Within LAK on r2SCAN geometries, an O atom (bonded to 2 In and 1 Ga at 1.94 to 2.15 Å) in amorphous In-Ga-O with In:Ga = 2:1 (defect-free, quenched sample 7) (remark: such values missed their lab check; a learned potential made the glass) is found to have a quadrupole coupling C_Q of ¹⁷O of -2.84 MHz. Au on an interstitial site at the 90° (edge) 1/2⟨110⟩ dislocation in Au (#225) (Burgers vector 1/2⟨110⟩, line along ⟨112⟩, glide plane (111), one defect per 10.0 Å of line) was studied in PBEsol, where its distance of its best site from the core's centre equals 3.1 Å and its excess Voronoi volume of its best site in the clean core equals 3.4 %.